First-principles data

DFT-r2SCAN predicts that KCuVS3 (Cmcm, no. 63) has a magnetization M of 0.18 μ_B/atom.
DFT-r2SCAN gives Ce2Cr4Al3C3 (C2/m) a magnetization M of 0.00 μ_B/atom.